Calculated properties

Within r2SCAN, Na substituting for Pb (site 4 of 4) in Pb7STe6 (space group P-1) (1 in 14) is found to have a substitutional energy of -0.52 eV.
Within r2SCAN, O replacing P (next to 4 In) in In2Ga5P3Sb4 (space group Cm, monoclinic) (1-in-9 replacement) is found to have a substitutional energy of -0.65 eV.
Zn replacing Ge (7-fold site) in Y2PtAl6Ge4 (space group R-3m, rhombohedral) (1-in-16 replacement) was studied in r2SCAN+rVV10 (remark: doubtful: it includes the strain energy of another functional's geometry), where its substitutional energy equals 0.98 eV.
Within PBEsol, Pt replacing Co in ZrTaCoSi2 (space group I-4m2, tetragonal) (1-in-5 replacement) is found to have a substitutional energy of -0.31 eV.
B replacing Al in In3Ga3Al2P8 (space group P222, orthorhombic) (1-in-4 replacement) was studied in SevenNet-l3i5+D3(BJ) (machine-learned potential), where its substitutional energy equals 1.70 eV.
Within r2SCAN, I replacing S (site 3 of 3) in hexagonal digallium trisulfide (1-in-18 replacement) is found to have a substitutional energy of 1.87 eV.
Hf substituting for La (site 2 of 2) in La6RuIr2Rh (space group R3) (1 in 18) was studied in BEEF-vdW (remark: doubtful: it includes the strain energy of another functional's geometry), where its substitutional energy equals 0.56 eV.
Ga replacing Si (3-fold site) in Hf3Cu4Si4 (space group C2/m, monoclinic) (1-in-12 replacement) was studied in PBEsol, where its substitutional energy equals 0.39 eV.
Within PBEsol, Sb substituting for Mg in Ba2MgMoO6 (space group Fm-3m) (1 in 4) is found to have a substitutional energy of 5.87 eV.
Cd substituting for Nb (site 1 of 3) in BaNb7O9 (space group P4/mmm) (1 in 14) was studied in HSE06, where its substitutional energy equals 3.09 eV.
Ge replacing Al in V2Ir3Al (space group P4/mmm, tetragonal) (1-in-4 replacement) was studied in r2SCAN, where its substitutional energy equals 1.79 eV.
Bi replacing Pb (site 2 of 3) in Pb3Sn2HgTe6 (space group Pm, monoclinic) (1-in-6 replacement) was studied in HSE06 (remark: doubtful: it includes the strain energy of another functional's geometry), where its substitutional energy equals 0.54 eV.
Cl replacing S in Li4SSe (space group P4/mmm, tetragonal) (1-in-4 replacement) was studied in SevenNet-0 (machine-learned potential), where its substitutional energy equals -0.10 eV.
V substituting for Nb in NbSn5 (space group Pmma) (1 in 4) was studied in MACE-MPA-0 (machine-learned potential) (remark: doubtful: it relaxed to a cell whose proportions differ from the given one's by over 8%), where its substitutional energy equals 0.53 eV.
Within HSE06, Ge substituting for Al in CrFe2AlB4 (space group Pmmm) (1 in 4) (remark: doubtful: it includes the strain energy of another functional's geometry) is found to have a substitutional energy of 1.17 eV.
Within r2SCAN, Ga replacing In in Pt4Pd5In4 (space group P-1, triclinic) (1-in-8 replacement) is found to have a substitutional energy of -0.04 eV.
Within r2SCAN+D3(BJ), Cl replacing S (site 1 of 5) in Sn3Pt2S10 (space group C2/m, monoclinic) (1-in-30 replacement) is found to have a substitutional energy of 0.17 eV.
Ni replacing Pt in ScHfPt (space group Pnma, orthorhombic) (1-in-8 replacement) was studied in MACE-MPA-0 (machine-learned potential), where its substitutional energy equals 1.71 eV.
Within PBEsol, Rh replacing Ge (site 2 of 2) in hexagonal iron monogermanide (1-in-18 replacement) is found to have a substitutional energy of 0.98 eV.
Within r2SCAN, Mn substituting for V (next to 1 Al, 7 Cr and 6 V) in V6Cr5Al (space group C2/m) (1 in 12) is found to have a substitutional energy of 0.36 eV.
Within r2SCAN, Sr replacing Ba (site 2 of 2) in Ba2SiTe4 (space group P21/m, monoclinic) (1-in-8 replacement) is found to have a substitutional energy of 0.56 eV.
Within rev-vdW-DF2, S substituting for N (site 2 of 2) in Mg3HfTi2N6 (space group C2/m) (1 in 18) (remark: doubtful: it includes the strain energy of another functional's geometry) is found to have a substitutional energy of 1.36 eV.
As replacing P (next to 2 Al, 1 Ga and 1 P) in GaAlP2 (space group C2/m, monoclinic) (1-in-16 replacement) was studied in PET-OMAD-S+D3(BJ) (machine-learned potential), where its substitutional energy equals 0.34 eV.
Br replacing Te (3-fold site) in AsTe2 (space group C2/m, monoclinic) (1-in-24 replacement) was studied in HSE06 (remark: doubtful: the cells may differ in a second way, such as a distortion that only some of them made, so their differences needn't come from the stated change), where its substitutional energy equals -1.32 eV.
Within r2SCAN+rVV10, In substituting for Sn (site 2 of 2) in Sn3Ge2Se10 (space group P-3m1) (1 in 9) (remark: doubtful: it includes the strain energy of another functional's geometry) is found to have a substitutional energy of 0.44 eV.
Ti replacing Sn in Zn2SnSe4 (space group I-42m, tetragonal) (1-in-5 replacement) was studied in LDA (remark: doubtful: it includes the strain energy of another functional's geometry), where its substitutional energy equals -1.48 eV.
Ge replacing As (3-fold site) in Ca3Cu2Mn2As4 (space group P-3m1, trigonal) (1-in-12 replacement) was studied in PBEsol, where its substitutional energy equals 1.02 eV.
Mn replacing Ni in Ti4NiC2 (space group Cmcm, orthorhombic) (1-in-6 replacement) was studied in HSE06, where its substitutional energy equals 2.74 eV.
Hg replacing Ga (9-fold site) in LaPt6Ga4 (space group P-6m2, hexagonal) (1-in-12 replacement) was studied in MACE-MPA-0 (machine-learned potential), where its substitutional energy equals 2.41 eV.
Au replacing vanadium in VCo3 (space group Pm-3m, cubic) (1-in-8 replacement) was studied in PBEsol, where its substitutional energy equals 2.98 eV.
Within HSE06, Fe replacing Al (site 1 of 2) in In2AlAs3 (space group Pm, monoclinic) (1-in-4 replacement) (remark: doubtful: it includes the strain energy of another functional's geometry) is found to have a substitutional energy of 1.67 eV.
Te replacing Cl (site 2 of 2) in Fr2AsCl5 (space group I4mm, tetragonal) (1-in-20 replacement) was studied in N12 (remark: doubtful: it includes the strain energy of another functional's geometry), where its substitutional energy equals 2.82 eV.